Calculated properties

* corundum-type indium oxide in R-3c, Ge_In defect, 1 in every 16 substituted: r²SCAN calculated widest DOS gap near the Fermi level EF 1.604 eV, calculated energy gap between occupied and unoccupied states 0.000 eV [measured: undoped In2O3 (corundum (α), R-3c): optical gap 3.7 eV]
* trigonal Sn3SiGeC3 in P3m1: PET-OMat-S (machine-learned potential) volume 18 Å^3/atom
* TaNbN2 in P-6m2, W substituting for Nb (site 1 of 2), 1 in 12: LDA (remark: doubtful: it includes the strain energy of another functional's geometry) ΔE_sub 1.6 eV
* tetragonal Al4Ag3 in I4/mmm, Cu_Ag defect (next to 12 Ag), 1 in every 15 substituted: GGA-PBEsol near-Fermi-level density of states (DOS, window half-width ≈ 0.4 eV) 0.304 states/eV per atom